DFT results

r2SCAN run on InZn2Sr3 (No. 65) finished: unscreened Drude plasma frequency ħω_p = 4.59 eV, lowest principal unscreened plasma frequency = 4.32 eV, lowest volume plasmon energy E_p = 9.55 eV, LSPR quality factor −ε′/ε″ (λ = 633 nm) = 0.62, absorptance averaged over the solar spectrum in the opaque limit = 33 %, visible light transmittance of a 10 nm film = 37 %
r²SCAN with spin–orbit coupling run on beta-bismuth tetratitanate finished: bandgap (r2SCAN, SOC included) = 2.50 eV [measured: Bi2Ti4O11 (monoclinic, C2/c): optical gap = 3.24 eV (powder, UV-Vis diffuse reflectance)]
r2SCAN run on Sn7Ca (No. 225) finished: formation enthalpy = -0.03 eV per atom
r2SCAN run on Al2Au2PdNiTi2 (No. 115) finished: principal component of the electric field gradient at the aluminum site = 0.33 ×10²¹ V/m², EFG asymmetry parameter η at the Al site = 0.17, magnitude of the Al quadrupole coupling constant = 1.18 MHz, highest Al NQR frequency = 0.353 MHz
r2SCAN run on Rh2Ni9Co (No. 123) finished: cobalt site moment = 2.05 μ_B, rhodium site moment = 0.82 μ_B
r2SCAN run on La3Ga5Al6 (Pmmn) finished: mean atoms-in-molecules (AIM) charge on La = 1.35 e, mean atoms-in-molecules (AIM) charge on Ga = -1.64 e, mean atoms-in-molecules (AIM) charge on Al = 0.69 e
r2SCAN run on CeRuIn2 (Cmcm) finished: unscreened plasma frequency = 2.28 eV, Fermi-surface rms average of v_F = 2.92 ×10⁵ m/s, bulk resistivity × electron mean free path = 29.3 ×10⁻¹⁶ Ω m², lowest plasma frequency ω_p = 1.73 eV, largest intraband plasma frequency = 2.60 eV, resistivity scaling figure of merit ρλ for the best axis = 22.6 ×10⁻¹⁶ Ω m²
r2SCAN run on InCoY2C (No. 123) finished: average volume of yttrium atoms by Bader partitioning = 16.0 Å3, average volume of cobalt atoms by Bader partitioning = 17.2 Å3, average volume of indium atoms by Bader partitioning = 33.1 Å3, average volume of carbon atoms by Bader partitioning = 14.8 Å3
r2SCAN run on IrRh3Ge4 (No. 6) finished: shear modulus = 64.5 GPa, E = 172 GPa, Poisson coefficient = 0.33, mass density = 10.8 g/cm^3, bulk modulus = 159 GPa, elastic anisotropy index Aᵁ = 2.3
r2SCAN run on VNi2AgS4 (No. 111) finished: normalized volume derivative of the magnetic moment, (V/M)(dM/dV) = 1.14, bulk modulus = 40.2 GPa
r2SCAN run on manganese(II) iodate (No. 4) finished: formation enthalpy = -0.73 eV per atom [measured: Mn(IO3)2 (phase not stated): formation enthalpy = -160 kcal/mol (298 K)]
r2SCAN run on Au2Pt2Ca7 (No. 44) finished: hyperbolic bandwidth = 0.00 eV, absorptive part ε_2 of the interband dielectric function averaged from 800 to 2500 nm = 32